Task: estimate the r²SCAN result for the (11-20) surface of Ni5Pd in P-6m2, #187 (film thickness 3.8 Å).
Answer: mean distance to the nearest neighbour 2.335 Å, distance between the film's outermost nuclei 2.863 Å and shortest distance between two atoms 2.234 Å

Q: What does PBEsol give for the (100) surface of Ga5Hf2 in P4/mbm, #127 (film thickness 4.7 Å)?
A: The mean distance to the nearest neighbour is 2.602 Å, the distance between the film's outermost nuclei is 3.859 Å and the shortest distance between two atoms is 2.465 Å.

Q: What does r²SCAN give for the (10-10) surface of Ta3Nb3Pt2 in R32 (8.4 Å film)?
A: The mean distance to the nearest neighbour is 2.652 Å, the distance between the film's outermost nuclei is 7.049 Å and the shortest distance between two atoms is 2.584 Å.

Q: What does PBEsol give for a (100)-oriented film of MoCs2OF5 (t_film ≈ 10 Å, surface ∥ parent {110}_cubic, outermost F → Br)?
A: The mean distance to the nearest neighbour is 2.245 Å, the height between the outermost atoms is 10.54 Å and the distance from a replaced site to the nearest atom of the rest of the film is 2.473 Å.

Task: estimate the PBEsol result for a (101)-oriented film of SnGaMg4 (t_film ≈ 11 Å, surface ∥ parent {111}_cubic, outermost Mg → Li).
Answer: mean distance to the nearest neighbour 2.789 Å, height between the outermost atoms 9.202 Å and distance from a replaced site to the nearest atom of the rest of the film 2.777 Å

Task: estimate the r²SCAN result for the (100) surface of SnTi3C in P4/mbm, #127 (film thickness 8.9 Å).
Answer: mean distance to the nearest neighbour 2.202 Å, distance between the film's outermost nuclei 8.238 Å and shortest distance between two atoms 1.906 Å

Task: estimate the HSE06+D3 result for an atomically thin sheet of ZrS2I2 in C2/m, #12 (N = 2 layers).
Answer: mean distance to the nearest neighbour 2.509 Å, height between the outermost atoms 11.19 Å and mean spacing of the layers 7.237 Å

Q: What does PBEsol give for a (100) film of WCo2Ni (about 9 Å thick ({110} on the underlying tetragonal axes), with Fe for the outermost Co)?
A: The mean distance to the nearest neighbour is 2.475 Å, the height between the outermost atoms is 7.204 Å and the distance from a replaced site to the nearest atom of the rest of the film is 2.439 Å.

Task: estimate the r²SCAN result for the (101) surface of Ni4AgAl5 in P4/mmm (11.3 Å film).
Answer: mean distance to the nearest neighbour 2.456 Å, distance between the film's outermost nuclei 10.37 Å and shortest distance between two atoms 2.353 Å

Task: estimate the r²SCAN+D3(BJ) result for an atomically thin sheet of MoZrS2Te2 in Cm, #8 (1-layer-thick film).
Answer: mean distance to the nearest neighbour 2.563 Å, height between the outermost atoms 3.428 Å, lattice constant a 3.526 Å and lattice constant b 6.169 Å

Q: What does PBEsol give for the (100) surface of ZnPtZr4 in C2/m, #12 (film thickness 10.9 Å)?
A: The mean distance to the nearest neighbour is 2.774 Å, the distance between the film's outermost nuclei is 8.940 Å and the shortest distance between two atoms is 2.667 Å.

Task: estimate the PBEsol result for the (11-20) surface of Zr4Sb2AsP in P-3m1, #164 (film thickness 9.6 Å).
Answer: mean distance to the nearest neighbour 2.627 Å, distance between the film's outermost nuclei 8.124 Å and shortest distance between two atoms 2.469 Å